First-principles data

GaN, defect pair of an As substitutional on N and F in an interstitial position, charge 0, spin 1/2, about Cs symmetry, nucleus: Ga with 3 N at 1.93 to 1.94 Å and 1 As at 2.30 Å, 2.3 Å from the atom with the most spin, mean of 2 alike / hybrid DFT (HSE06) (remark: this charge is never the stable one) / ⁶⁹Ga quadrupolar coupling constant CQ 12.9 MHz / asymmetry of the EFG tensor 0.25 / spin density integrated over the atom's Voronoi cell 0.006 electrons / integrated s spin density inside the atomic PAW sphere -0.001 electrons / d-projected spin magnetization within the atom's PAW sphere 0.003 electrons